Within r2SCAN, ZnRu3SiGe in No. 139 (remark: doubtful: the cell and its end members may not have kept one structure) is found to have a ΔH_mix relative to Ru3ZnSi2 (P4/mmm) and Ru3ZnGe2 (P4/mmm) of 15.55 meV atom⁻¹.